First-principles data

formula, system, method, remark, result
a-Si₃N₄ with 4.3 NH₂/nm² and 4.3 NH/nm², "reaction NH2* + BuCCH → C6H9* + NH3 (BuCCH = 1-hexyne), in-plane cell area 1.16 nm², pressure of the gas 10 Pa", transition-state theory on HSE06-D3(BJ)//r2SCAN+rVV10, r2SCAN+rVV10 missed its lab check on sticking probabilities; its edge-sharing tetrahedra may be unusually reactive; one patch of a glass that a learned potential made; the slab has a lower form; with estimated vibrations, "log10 of the first-order rate constant for reaction of the adsorbed species, in s⁻¹, at 250 °C -6.6"
a-SiO₂ (4.1 OH/nm²), "reaction MoOF4 → MoOF3* + F* at a full inhibitor layer of (dimethylamino)trimethylsilane (bound by SiMe3(NMe2) + H* → SiC3H9* + C2H7N; 2.8 per nm²), less one molecule per cell,, in-plane cell area 1.45 nm², pressure of the gas 10 Pa", transition-state theory on ωB97M-V//r2SCAN+rVV10, not checked against measurements; an unconfirmed saddle; one patch of a glass that a learned potential made; the slab has a lower form; with estimated vibrations, "log10 of the first-order rate constant for reaction of the adsorbed species, in s⁻¹, at 400 °C 5.4"